PET-OMat-S (machine-learned potential) gives monoclinic Tl3AlNi6Y2 (C2/m, No. 12) ((100) in-plane biaxial strain of +2%) an elastic strain energy of 5.237 meV per atom and an average in-plane normal stress (+ tensile, − compressive) of 2.269 GPa.
PET-OMAD-S (machine-learned potential) predicts that W2Mo2NbCrC6 (Cm) (-3.6% biaxial strain in the (001) plane) has an elastic strain energy of 63.34 meV per atom and an average in-plane normal stress (+ tensile, − compressive) of -29.55 GPa.
SOGGA11 predicts that tetragonal Mg3BN3 (P4/mmm, No. 123) ((100) in-plane biaxial strain of +1.5%) has an elastic strain energy of 4.287 meV per atom and an average in-plane normal stress (+ tensile, − compressive) of 4.374 GPa.
PET-OMat-S (machine-learned potential) gives Ni12In2AlGa (I4/mmm) (-2.4% biaxial strain in the (001) plane) an elastic strain energy of 8.273 meV per atom and an average in-plane normal stress (+ tensile, − compressive) of -4.836 GPa.